Calculated properties

We ran vdW-DF2 on a neutral In(Y) center in Y6In2CO (Fm-3m) (30-atom cell) and found that its DOS near EF (about ±0.4 eV) is 0.454 states/eV per atom.
We ran DFT-HSE06 on a Sn(Ga) center (site 2 of 4) in Ga4Al2AsSb5 (P1) (1 in 12) and found that its calculated largest gap near EF is 0.218 eV and its calculated energy gap between occupied and unoccupied states is 0.000 eV.
We ran DFT-r2SCAN on Cu4In (C2/c) and found that its DOS near EF (about ±0.4 eV) is 0.284 states/eV per atom.
When RbMgCrF6 (P312) is calculated with TASK, the calculated bandgap is 3.16 eV.
When Rb2NaRhF6 (Fm-3m) is calculated with DFT-HSE06, the calculated bandgap is 4.52 eV.
We ran PET-OMat-S (machine-learned potential) on a (11-20)-oriented surface of IrB3 (P6_3/mmc) (4.4 Å film) and found that its surface energy γ is 2.12 J/m².
We ran r2SCAN+D3(BJ) on ZrW2MoSe8 (Pmm2) and found that its atomic volume is 21.5 Å³ per atom.
When Cu2ZrTe3 (C2/m) is calculated with HSEsol (remark: doubtful: the average over energy may be far from the value at the Fermi level itself, and can even change the other way), the DOS near EF (about ±0.4 eV) is 0.030 states/eV per atom.
When MnFe4Al3 (P4/mmm) is calculated with DFT-PBEsol, the DOS near EF (about ±0.4 eV) is 1.111 states/eV per atom and the largest atomic spin magnetic moment is 1.784 Bohr magnetons.
When Te substituting for I (5-fold site) in CsCaI3 (Cmcm) (1 in 18) is calculated with BEEF-vdW, the total spin moment ms of the cell is 1.002 Bohr magnetons and the largest atomic spin magnetic moment is 0.421 Bohr magnetons.
We ran MS-B86bl on MoFe4 (I4/m) (remark: doubtful: it includes the strain energy of another functional's geometry) and found that its E_form is 0.02 eV/atom.
We ran vdW-DF-cx on a (100)-oriented surface of YSc2N3 (P4/nmm) (9.8 Å film) and found that its electron affinity χ is 2.72 eV.
We ran rMS-RPBEl on a (100)-oriented surface of MgGa2Al2 (I4/mmm) (4.1 Å film) and found that its work function is 4.01 eV.
When SrCuZn3 (Cmcm) is calculated with DFT-PBEsol, the lowest zone-center optical phonon frequency (negative if imaginary) is 59.38 cm⁻¹.
When the (11-20) surface of Sr2IrZn (R3m) (19.5 Å film) is calculated with r2SCAN+SOC (remark: doubtful: it includes the strain energy of another functional's geometry), the surface energy γ is 0.75 J/m².
When a (010)-oriented surface of Si3C2Ge (Cm) (7.8 Å film) is calculated with DFT-r2SCAN, the DOS near EF (about ±0.2 eV) is 0.292 states/eV per atom.
When the (100) surface of Pb2FeTaO6 (I4/m) (5.6 Å film) is calculated with DFT-r2SCAN (remark: not the ground state), the electron affinity χ is 2.82 eV.
When SiTe (P-3m1) is calculated with rVV10, the DOS near EF (about ±0.4 eV) is 0.228 states/eV per atom.
When a neutral S vacancy (next to 1 Mg and 3 Y) in Mg2Y3CrS8 (R-3m) (28-atom cell) is calculated with DFT-r2SCAN, the total spin moment ms of the cell is 6 Bohr magnetons and the largest atomic spin magnetic moment is 2.979 Bohr magnetons.
We ran EV93 on a (110)-oriented surface of VRh4Pt4 (I4/mmm) (17.3 Å film) and found that its work function is 4.47 eV.
We ran DFT-r2SCAN on a Co(Ge) center in stannite Cu2HgGeS4 (1 in 5) and found that its total spin moment ms of the cell is 1 Bohr magnetons and its largest atomic spin magnetic moment is 1.943 Bohr magnetons.
We ran DFT-HSE06 on a neutral Ag vacancy (site 2 of 2) in Ag3Sn (I4/mmm) (32-atom cell, Ag-rich) (remark: doubtful: it includes the strain energy of another functional's geometry) and found that its formation energy is 0.37 eV.
We ran DFT (LDA) on a Sc(Hf) center (6-fold site) in Ti2Ni-type Hf2Rh (1 in 16) (remark: doubtful: it includes the strain energy of another functional's geometry) and found that its energy of substitution is -0.07 eV.
We ran B1WC on Li4Tl2Al2Se3S5 (P1) and found that its calculated bandgap is 2.74 eV.